ordered BBr$_{1.5}$I$_{1.5}$ (P-6, No. 174), P = 1 GPa by HSE06+D3 => volume 34.0 Å³/atom
HgMoF6 (R-3m) by HSE06 => calculated energy gap 0.74 eV
ordered InTe$_{0.5}$Se$_{0.25}$S$_{0.25}$ (R3m, No. 160), +2.25% (0001) biaxial strain, out-of-plane dimension fixed by PET-OMat-S+D3(BJ) (machine-learned potential) => strain energy E$_{s}$ 7.214 meV/atom, half-trace of the in-plane stress tensor (compression negative) 1.577 GPa
TiB$_{3}$ (R-3m, No. 166) by PBEsol+DMFT => largest long-lived d-shell local moment in the paramagnetic state 0.067 μB, largest instantaneous d-shell magnetic moment 1.549 μB, m*/m$_{band}$ 1.065
WAs (P4/nmm, No. 129) by r²SCAN-L => volume 16.0 Å³/atom
C$_{8}$H$_{2}$Cl$_{4}$O$_{4}$ (C2/m, No. 12) by rVV10 (remark: doubtful) => average electron effective mass 2.12 m₀
Bi$_{3}$AlNi$_{12}$ (P4/mmm, No. 123) by PBEsol => lowest Γ-point phonon frequency excluding acoustic modes (imaginary reported as negative) 55.81 cm-1
A15 Ti$_{3}$Sb, (001)-plane biaxial strain: -0.8% by PBEsol => density of states N(E) averaged over approximately E$_{F}$ ± 0.2 eV 1.632 states/eV per atom, strain energy E$_{s}$ 2.374 meV/atom, half-trace of the in-plane stress tensor (compression negative) -2.093 GPa
GaAl$_{2}$PAs$_{2}$ (Imm2, No. 44) by LDA (remark: doubtful: it includes the strain energy of another functional's geometry) => heat of formation -0.45 eV per atom
ZnV$_{4}$C$_{2}$As (P-6m2, No. 187) by PBEsol => density of states N(E) averaged over approximately E$_{F}$ ± 0.2 eV 0.527 states/eV per atom, shear modulus (VRH average) 122.3 GPa, Young's modulus E in the Hill approximation 301.7 GPa, C$_{11}$ 350.7 GPa, C$_{12}$ 98.26 GPa, C$_{13}$ 126.4 GPa
SnPb$_{5}$Se$_{6}$ (P-3m1, No. 164), (11-20)-plane biaxial strain: +2% by r²SCAN => strain energy E$_{s}$ 6.765 meV/atom, half-trace of the in-plane stress tensor (compression negative) 1.827 GPa
In$_{3}$Au$_{4}$Sb (Cmmm, No. 65) by SCAN+rVV10 (remark: doubtful: it includes the strain energy of another functional's geometry) => heat of formation -0.22 eV per atom